DFT results

Within r2SCAN, VTiGeSi$_3$ [C2] is found to have a volume per atom of 13.7 Å³ per atom. SiSTe [R-3m] was studied in rev-vdW-DF2, where its volume per atom equals 22.9 Å³ per atom.